First-principles data

compound & system & theory & mean Lu-N bond length [Å] & shortest intermolecular H-H contact [Å] & shortest intermolecular C-H contact [Å] & shortest intermolecular C-C contact [Å] \\
\hline
solid Lu(iPr-guan)3 & molecular crystal, space group P-1, 2 formula units per primitive cell, hypothetical packing copied from the Er analogue & rev-vdW-DF2 & 2.319 & 2.19 & 2.77 & 3.51 \\